Computed values

1. MnRuRhGa in F-43m: r2SCAN Im ε$_{inter}$ at ħω = 3 eV 20, Im ε$_{inter}$ at ħω = 5 eV 7.9
2. In$_3$Rh$_4$Zr$_2$ in #12: r2SCAN Im ε$_{inter}$ at ħω = 0.5 eV 31, Im ε$_{inter}$ at ħω = 0.75 eV 27, Im ε$_{inter}$ at ħω = 1 eV 24, Im ε$_{inter}$ at ħω = 1.25 eV 22, Im ε$_{inter}$ at ħω = 1.5 eV 23, Im ε$_{inter}$ at ħω = 2 eV 21
3. Mn$_3$Ti$_2$Si in #194: r2SCAN Im ε$_{inter}$ at ħω = 3 eV 19, Im ε$_{inter}$ at ħω = 5 eV 8.8
4. Al$_3$Cu$_2$Hf$_3$ in #63: r2SCAN Im ε$_{inter}$ at ħω = 0.5 eV 83, Im ε$_{inter}$ at ħω = 0.75 eV 39, Im ε$_{inter}$ at ħω = 1 eV 31, Im ε$_{inter}$ at ħω = 1.25 eV 29, Im ε$_{inter}$ at ħω = 1.5 eV 21, Im ε$_{inter}$ at ħω = 2 eV 15